crystal; symmetry; case; method; result
Co3Ni; R-3m; -1.5% biaxial strain in the (0001) plane; DFT (LDA); "density of states within about 0.2 eV of the Fermi level 1.154 states/eV per atom; mean Fermi velocity 2.971 10⁵ m/s; spin polarisation near the Fermi level -62.79 %; largest spin moment on one atom 1.511 μB"
B3 C1 Zr4; Pm-3m; -; hybrid DFT (HSE06); density of states within about 0.2 eV of the Fermi level 0.375 states/eV per atom
In1 N1 Sn2; R3m; -; DFT (PBEsol); "density of states within about 0.2 eV of the Fermi level 0.358 states/eV per atom; mean Fermi velocity 8.570 10⁵ m/s"
Al3 Ge2 La2 Lu1 Ni1; Amm2; +1% axial strain in the [010] direction; DFT (r2SCAN); "density of states within about 0.2 eV of the Fermi level 0.459 states/eV per atom; energy relative to the unstrained cell 0.181 meV/atom; uniaxial stress, positive in tension 0.438 GPa"